1. low-k organosilicate glass (SiCOH) with a 2:3 CH3:Si ratio (Si<sub>27</sub>C<sub>18</sub>O<sub>45</sub>H<sub>54</sub> supercell), one CH4 molecule, at the limiting aperture of a single model cell, centered 1.69 Å from the closest atom of the undeformed glass, with a nearest contact of 2.03 Å from diffusant H to network H: PBE0-D3(BJ) on r²SCAN+rVV10 geometries (remark: not checked against measurements; the glass is a bond-switching model) gas permeation barrier, taken as the maximum insertion energy along the easiest path through the glass with respect to the free gas 0.61 eV, activation energy for diffusion, from the most stable site to the top of the easiest path through the glass 0.82 eV
2. amorphous-phase SiO<sub>2</sub>, one H2O molecule, diffusion bottleneck of a single cell, in an Si8O8 ring, centered 2.16 Å from the closest atom of the guest-free glass, closest contact d(H–O) = 2.00 Å: r²SCAN+rVV10 (remark: this method missed its lab check on average over such films; a learned potential made the glass) gas permeation barrier, taken as the maximum insertion energy along the easiest path through the glass with respect to the free gas 0.11 eV, activation energy for diffusion, from the most stable site to the top of the easiest path through the glass 0.65 eV, ZPE-corrected minus uncorrected permeation barrier 0.10 eV
3. amorphous-phase Si<sub>4</sub>O<sub>5</sub>N<sub>2</sub>, one NO molecule: r²SCAN+rVV10 (remark: not checked against measurements; a learned potential made the glass; the search can miss sites where the gas takes an electron or reacts) permeation energy barrier ΔE<sub>perm</sub> (top of the easiest pathway through the glass, with the free gas as zero), median value for 5 cells 1.24 eV, gas permeation activation barrier with zero-point vibrational energy (free gas to the highest point on the easiest path through the amorphous matrix, median for 5 cells) 1.30 eV
4. amorphous Si<sub>36</sub>N<sub>22</sub>C<sub>28</sub>H<sub>54</sub> (SiCN:H, [H] = 39 at.%), one CH4 molecule, bottleneck site of one cell, centred 1.67 Å from the nearest atom of the original gas-free glass, encircled by 13 Si, 10 C and 3 N ring atoms, nearest contact hydrogen to hydrogen at 1.75 Å: r²SCAN+rVV10 (remark: not checked against measurements; the glass is a bond-switching model) gas permeation barrier, taken as the maximum insertion energy along the easiest path through the glass with respect to the free gas 0.78 eV, activation energy for diffusion, from the most stable site to the top of the easiest path through the glass 1.08 eV, ZPE-corrected minus uncorrected permeation barrier 0.11 eV
5. OSG network (SiCOH) of composition Si<sub>30</sub>C<sub>10</sub>O<sub>55</sub>H<sub>30</sub> with a third as many CH3 groups as silicon atoms, one NO molecule, in the ring of 12 Si and 12 O atoms forming one cell's bottleneck, centred 1.24 Å from the nearest atom of the undisturbed network, closest approach 2.21 Å (O to H): PBE0-D3(BJ) on r²SCAN+rVV10 geometries (remark: not checked against measurements; the glass is a bond-switching model; the search can miss sites where the gas takes an electron or reacts; the top is approximate, as no saddle converged) gas permeation barrier, taken as the maximum insertion energy along the easiest path through the glass with respect to the free gas 0.48 eV, activation energy for diffusion, from the most stable site to the top of the easiest path through the glass 0.72 eV
6. amorphous SiN:H containing 20 at.% hydrogen (modeled as Si<sub>44</sub>N<sub>62</sub>H<sub>26</sub>), one Ne atom, at the diffusion-path bottleneck for a single cell, surrounding ring of 8 Si and 8 N, nearest atom of the undisturbed glass 1.87 Å from the centre, closest gas–glass pair Ne–H at 2.12 Å: r²SCAN on r²SCAN+rVV10 geometries (remark: not checked against measurements; the glass is a bond-switching model; the barrier is only a lower bound for its path; the top is approximate, as no saddle converged) gas permeation barrier, taken as the maximum insertion energy along the easiest path through the glass with respect to the free gas 1.27 eV, activation energy for diffusion, from the most stable site to the top of the easiest path through the glass 1.15 eV
7. PSG with a cation fraction P/(P + Si) of 1/9 (model Si<sub>32</sub>P<sub>4</sub>O<sub>74</sub>), one CH4 molecule, closest guest–host pair H···O at 2.08 Å, in one cell's bottleneck centred 2.08 Å from the nearest atom of the glass without the guest: rev-vdW-DF2 on r²SCAN+rVV10 geometries (remark: not checked against measurements; the glass is a bond-switching model) gas permeation barrier, taken as the maximum insertion energy along the easiest path through the glass with respect to the free gas 1.31 eV, activation energy for diffusion, from the most stable site to the top of the easiest path through the glass 1.63 eV
8. organosilicate glass (SiCOH) with 25% of the bridging O atoms replaced by CH<sub>2</sub> (Si<sub>32</sub>C<sub>16</sub>O<sub>48</sub>H<sub>32</sub> supercell), one HCl molecule: r²SCAN on r²SCAN+rVV10 geometries (remark: not checked against measurements; the glass is a bond-switching model; in some cells the top is approximate, as no saddle converged, or what the saddle joins is unconfirmed, or the barrier is only a lower bound for its path, or a lower path may be missing) permeation energy barrier ΔE<sub>perm</sub> (top of the easiest pathway through the glass, with the free gas as zero), median value for 5 cells 0.91 eV, median diffusion barrier over 5 cells (highest point on the lowest-barrier path through the glass, relative to the lowest-energy site) 1.13 eV